When Rb₂SF₄Br₂ [I4/mmm] is calculated with DFT (r2SCAN) (remark: doubtful), the average electron effective mass is 0.51 m_e.

When Sr₆Al₄AsP₇ [P1] is calculated with DFT (LDA), the average electron effective mass is 0.74 m_e.

We ran DFT (r2SCAN) on AlGaS₂Te [Cc] and found that its average electron effective mass is 0.42 m_e.

When Mg3HgS4 [P-43m] is calculated with DFT-PBEsol, the average electron effective mass is 0.20 m_e.

When Au₂ZnSiS₂Te₂ [C2] is calculated with vdW-DF-C09, the average electron effective mass is 0.26 m_e.

When Ba₃Sr₃AsP₂Br₃ [Cm] is calculated with DFT (r2SCAN) (remark: doubtful), the average electron effective mass is 0.48 m_e.

When BiNbO4 [Cmc21] is calculated with HISS (remark: doubtful), the average electron effective mass is 0.94 m_e.

When TlSrBr₃ [R3c] is calculated with DFT-PBEsol, the average electron effective mass is 1.11 m_e.

When RbInO₂ [R3̄m] is calculated with BEEF-vdW, the average electron effective mass is 0.29 m_e.

When Al₂Ti₄O₁₁ [P1̄] is calculated with HSE06+D3(BJ), the average electron effective mass is 2.23 m_e.

We ran DFT (LDA) on CsYIn₂I₄Br₂ [P1] and found that its average electron effective mass is 1.29 m_e.

We ran HLE16 on LaAuO₃ [Ama2] and found that its average electron effective mass is 4.59 m_e.